{"compound": "Co₂Rh₅Pt₂", "space_group": "C2/m", "method": "r2SCAN", "D(E_F) [per eV per atom]": 1.01}
{"compound": "MnAuZn", "space_group": "P-62m", "method": "r2SCAN", "NN Au–Zn separation [Å]": 2.62, "NN Mn–Au separation [Å]": 2.77}
{"compound": "K₆Fe₂O₅", "space_group": "Cm", "method": "r2SCAN+U", "electron effective mass along b [m0]": 0.62, "electron effective mass along [101] [m0]": 0.66, "effective mass of electrons at an angle of 3° to [101̄] [m0]": 0.96}
{"compound": "Sr₂AgMoO₆", "space_group": "P2₁/c", "method": "r2SCAN", "remark": "elastically unstable", "elastic modulus c46 [GPa]": 9.0}
{"compound": "Mg4Ni2Ga3", "space_group": "C2/m", "method": "r2SCAN", "⟨V_Bader⟩(Mg) [Å^3]": 6.8, "⟨V_Bader⟩(Ni) [Å^3]": 22.9, "⟨V_Bader⟩(Ga) [Å^3]": 25.3}
{"compound": "Ca2TaN3", "space_group": "Cmc21", "method": "r2SCAN", "mean Bader effective charge Q_B of Ca [e]": 1.49, "mean Bader effective charge Q_B of Ta [e]": 2.42, "mean Bader effective charge Q_B of N [e]": -1.80}
{"compound": "TbNiGe₂", "space_group": "Cmcm", "method": "r2SCAN", "elastic modulus c44 [GPa]": 65.0, "elastic modulus c55 [GPa]": 51.7, "elastic modulus c66 [GPa]": 52.7}
{"compound": "CeYAsO₂", "space_group": "I4mm", "method": "HSE06", "theoretical bandgap [eV]": 0.6}
{"compound": "WPd₁₂In₃", "space_group": "P4/mmm", "method": "r2SCAN", "W 5d PDOS at E_F (states/eV/W atom)": 1.15, "Pd 4d PDOS at E_F (states/eV/Pd atom)": 0.28, "In 5s PDOS at E_F (states/eV/In atom)": 0.11, "In 5p PDOS at E_F (states/eV/In atom)": 0.18}
{"compound": "Cs₂ZnSiS₄", "space_group": "Fddd", "method": "HSE06", "theoretical direct band gap [eV]": 4.52, "theoretical E_g (with SOC) [eV]": 4.45}
{"compound": "La₂Sn", "space_group": "I4/mmm", "method": "r2SCAN", "Sn 5p orbital occupancy per atom": 2.8, "DOS-weighted average of E − E_F over occupied Sn 5p states [eV]": -1.81}
{"compound": "CaLaAgF₆", "space_group": "P3", "method": "HSE06", "theoretical direct band gap [eV]": 5.65, "theoretical E_g (with SOC) [eV]": 5.34, "theoretical minimum direct band gap with spin-orbit coupling [eV]": 5.50}
{"compound": "C16H20N2O2", "space_group": "P21", "method": "r2SCAN+rVV10", "C 2p orbital occupancy per atom": 2.8, "occupied C 2p band centre relative to the VBM [eV]": -5.14, "H 1s orbital occupancy per atom": 0.7, "occupied H 1s band centre relative to the VBM [eV]": -5.37, "O 2p orbital occupancy per atom": 4.7, "occupied O 2p band centre relative to the VBM [eV]": -3.39}
{"compound": "CaLa2Mg5", "space_group": "I4/mmm", "method": "r2SCAN", "incompressibility [GPa]": 32}
{"compound": "Rb₂CoCrS₄", "space_group": "Fddd", "method": "r2SCAN+rVV10", "ΔH_f [eV/atom]": -1.0}
{"compound": "Mg₃Au₄", "space_group": "I4/mmm", "method": "r2SCAN", "Im ε_inter at ħω = 3 eV": 3.5, "Im ε_inter at ħω = 5 eV": 4.0}
{"compound": "Pt₅Cu₂Ga", "space_group": "Pbam", "method": "r2SCAN", "color coordinate L*": 84, "a* value": 0.00, "CIELAB yellow-blue coordinate b*": 4, "chroma C*": 4}
{"compound": "Ra₂PoO₄", "space_group": "I4/mmm", "method": "r2SCAN shifted to the HSE06 gap", "refractive index perpendicular to the c axis at 589 nm": 2.32, "n_c(589 nm)": 2.36}
{"compound": "TiNi", "space_group": "P31m", "method": "r2SCAN", "incompressibility [GPa]": 163, "observed": "TiNi (B2, Pm-3m): bulk modulus 140 GPa"}
{"compound": "C₁₆H₁₃FO₂S", "space_group": "P1̄", "method": "r2SCAN+rVV10", "NN C–H separation [Å]": 1.08, "NN C–F separation [Å]": 1.36, "NN C–C separation [Å]": 1.37, "NN C–O separation [Å]": 1.37, "NN O–S separation [Å]": 1.50}
{"compound": "orthorhombic perovskite SrZrO₃", "space_group": "Pnma", "method": "r2SCAN", "r²SCAN energy gap without spin-orbit interaction [eV]": 4.28}
{"compound": "Gd₂SnS₅", "space_group": "Pbam", "method": "r2SCAN", "elastic modulus c44 [GPa]": 56.3, "elastic modulus c55 [GPa]": 44.2, "elastic modulus c66 [GPa]": 38.9}
{"compound": "Pb₂EuAtF₅", "space_group": "P4/nmm", "method": "r2SCAN", "Eu 4f orbital occupancy per atom": 6.8, "DOS-weighted average of E − E_F over occupied Eu 4f states [eV]": -0.10, "At 6p orbital occupancy per atom": 5.3, "DOS-weighted average of E − E_F over occupied At 6p states [eV]": -4.07, "F 2p orbital occupancy per atom": 5.6, "DOS-weighted average of E − E_F over occupied F 2p states [eV]": -7.19}
{"compound": "TcBr₂", "space_group": "C2/m", "method": "HSE06", "theoretical direct band gap [eV]": 2.10, "theoretical E_g (with SOC) [eV]": 2.08}
{"compound": "Ti₃MoNi", "space_group": "Cmcm", "method": "r2SCAN", "plasma energy [eV]": 2.93, "√⟨v_F²⟩ [×10⁵ m/s]": 2.43, "interconnect figure of merit ρλ [×10⁻¹⁶ Ω m²]": 15.2, "smallest intraband plasma frequency [eV]": 1.98, "ω_p,max [eV]": 3.30, "resistivity scaling figure of merit ρλ for the best axis [×10⁻¹⁶ Ω m²]": 12.3}
{"compound": "Gd4CoAt5", "space_group": "P-1", "method": "r2SCAN+rVV10", "At 6p orbital occupancy per atom": 5.2, "DOS-weighted average of E − E_F over occupied At 6p states [eV]": -4.08}
{"compound": "Y₂HfAl₉", "space_group": "P4/mmm", "method": "r2SCAN", "cell volume per atom [Å3/atom]": 18}
{"compound": "RbPaOCl4", "space_group": "C2/m", "method": "r2SCAN+rVV10 shifted to the HSE06 gap", "n_b(589 nm)": 1.80, "RI (589 nm, ⊥ bc plane)": 1.83, "n_c(589 nm)": 1.88}
{"compound": "Rh5CuIn6", "space_group": "P2/m", "method": "r2SCAN", "NN Rh–In separation [Å]": 2.75, "NN Cu–In separation [Å]": 2.78}
{"compound": "Y₆GeAs₃S₂", "space_group": "C2/m", "method": "r2SCAN", "Y 4d PDOS at E_F (states/eV/Y atom)": 0.28, "Ge 4s PDOS at E_F (states/eV/Ge atom)": 0.001, "Ge 4p PDOS at E_F (states/eV/Ge atom)": 0.17, "As 4s PDOS at E_F (states/eV/As atom)": 0.001, "As 4p PDOS at E_F (states/eV/As atom)": 0.066, "S 3p PDOS at E_F (states/eV/S atom)": 0.037}
{"compound": "YbCmTe3", "space_group": "Cmcm", "method": "r2SCAN+rVV10", "DFT+SOC formation energy [eV/atom]": -1.489, "total DOS at the Fermi energy calculated with SOC [per eV per atom]": 1.05}
{"compound": "TaSeS₂", "space_group": "Pnma", "method": "r2SCAN", "ΔH_f [eV/atom]": -0.8}